| Compound | Symmetry | Theory | Bulk modulus K [GPa] |
|---|---|---|---|
| NbMo5 | P2/m | PET-MAD-S 1.6 (machine-learned potential) | 170 |
| YScAlN3 | P3m1 | PBEsol | 203 |
| Al2InGaO6 | R3 | PBEsol | 206 |
| Pb3S2Se | P-3m1 | LDA | 62 |
| yttrium niobate (YNbO4) | P21 | PBEsol | 148 |
| CuAu-ordered GaAlAs2 | P-4m2 | LDA | 76 |
| Zr4C3N | Pm-3m | MACE-MPA-0 (machine-learned potential) | 269 |
| FePt2Ni | Pmmm | PET-OMat-S (machine-learned potential) | 192 |
| L12 FeNi3 | - | PBEsol | 224 |
| InGaAl6P6As2 | Cm | PET-MAD-S 1.6 (machine-learned potential) | 74 |
| In3GaP4 | Amm2 | MACE-MPA-0 (machine-learned potential) | 69 |
| Na3AgI4 | P-43m | PBE | 13 |